Computed values

According to BEEF-vdW on rescaled rev-vdW-DF2 geometries, stepped Rh(211) with one Rh atom at a depth of 2.2 Å replaced by Ag (remark: the same calculation in rev-vdW-DF2 missed its lab check on pure metals) has a reaction energy ΔE for host + Ag(s) → Ag-substituted host + Rh(s) of 0.97 eV and a segregation energy ΔE_seg referenced to a like site 4.5 Å beneath the surface (negative values favour this site) of -0.18 eV.
According to one-shot HSE06 on r2SCAN+rVV10 orbitals and geometries, a free-standing (101) film of 4 cation layers cut from polar orthorhombic (Pca21) Hf0.5Zr0.5O2 (polar axis c, Hf and Zr in alternate planes, bare) (remark: not checked against measurements; the k-mesh can miss a band edge) has an E_ea relative to the bulk conduction-band edge (positively polarised face) of 0.95 eV and an electron affinity χ of the negatively poled surface, referenced to the bulk conduction band minimum of 1.89 eV.